Simulation summary

Pb6STe5 [No. 164], (10-10) slab, film 7.8 angstroms in thickness by PET-OMat-S (machine-learned potential) => surface formation energy 0.28 J/m^2